Calculated properties

| compound | space group | method | E_form [eV per atom] | expt. |
|---|---|---|---|---|
| As₂Se₁₁W₄ | P3, No. 143 | r2SCAN+rVV10 | -0.4 | - |
| P₈Sn₃Zn₆ | P-4m2, No. 115 | DFT (r2SCAN) | -0.2 | - |
| BGe₃Hf₅ | P6₃/mcm, No. 193 | DFT (r2SCAN) | -0.8 | - |
| BaFe₂N₂ | C2/c, No. 15 | DFT (r2SCAN) | -0.5 | - |
| 27R-silicon carbide | - | r2SCANh | -0.3 | SiC (phase not stated): formation enthalpy = -65.3 kJ/mol, or -0.338 eV/atom (298 K) |
| SrCr2O4 | Pnma | hybrid DFT (HSE06) | -2.5 | - |
| CuNiO₂ | I4₁/amd, No. 141 | HSEsol | -1.0 | - |
| cubic scandium dodecaboride | - | DFT (r2SCAN) | -0.2 | - |
| BePt₂S₃ | I-4m2, No. 119 | hybrid DFT (HSE06) | -0.8 | - |
| Ba₃SSn | Pnma, No. 62 | HSEsol | -1.3 | - |
| PbCO3 | P3221 | rev-vdW-DF2 | -1.4 | PbCO3 (cerussite, Pnma): formation enthalpy = -167.2 kcal/mol |
| LaNiRuP2 | I-4m2 | DFT (r2SCAN) | -1.1 | - |
| CuNaO | C2/m, No. 12 | DFT (r2SCAN) | -1.0 | - |
| Cl₆Cu₂Ga₂Hg₃S₂ | P-1, No. 2 | HSEsol | -0.8 | - |
| AlBe₄PSe₄ | Cmc2₁, No. 36 | hybrid DFT (HSE06) | -0.9 | - |
| AgPo₂Tm | P-3m1, No. 164 | r2SCAN+rVV10 | -0.8 | - |
| ordered Cu₁₀Ge₁.₅Si₁.₅ | R3m, No. 160 | DFT (r2SCAN) | 0.0 | - |
| CdSe₄SiZn | P222, No. 16 | r2SCANh | -0.7 | - |
| BF₄NO₃S | P1, No. 1 | rev-vdW-DF2 | -1.7 | - |
| NiNb₂O₆ (nickel niobate) | P4₂/mnm, No. 136 | r2SCAN+U | -2.6 | - |
| WC-type zirconium monotelluride | - | r2SCAN+rVV10 | -1.1 | - |
| Ge₂Nb₃ | P4/mbm, No. 127 | DFT (r2SCAN) | -0.5 | - |
| MgN₂Ta | I4₁/amd, No. 141 | DFT (r2SCAN) | -1.3 | - |
| AsBiSnTe | R3m, No. 160 | DFT (r2SCAN) | -0.1 | - |